rev-vdW-DF2 gives Hf(OEt)4 adsorbed on bare Mo(110) (coverage 0.65 per nm², intact) a d_min(Hf_ads-Mo_surf) of 2.79 Å.